Formula & Symmetry & Case & measured & Theory & Remark & Result \\
\hline
Ga$_3$NiSi$_2$Y$_3$ & P$\bar{6}$2m, hexagonal & - & - & DFT-PBEsol & - & formation energy -0.75 eV per atom \\
β-AuTi$_3$ & Pm$\bar{3}$n, cubic & - & a = 5.094 Å (A15) & DFT-r2SCAN & - & lattice constant a 5.088 Å \\
AuCs$_2$H$_5$ & I4mm, tetragonal & Ba$_{\mathrm{Cs}}$ defect, 1 out of 8 & - & r²SCANh & doubtful: a missing or small moment may come from starting with too little spin, or none & net spin moment of the cell 0.000 μB; largest spin moment on one atom 0.000 μB \\
CrW$_2$ & - & (101)-oriented film, t$_{film}$ ≈ 12 Å, surface ∥ parent {310}_cubic, outermost W → Mn & - & DFT-PBEsol & doubtful & work function 4.26 eV \\